DFT results

## Al1 Y3 (Pm-3m), wavelength: 633, thickness: 10
DFT (PBEsol) results
smallest principal plasma frequency ħω_p: 3.71 eV
R(633 nm): 63 %
plasmonic quality factor −ε1/ε2 at 633 nm: 0.51
lightness index L*: 81
a*: -2
b* color value (+ yellow, − blue): 14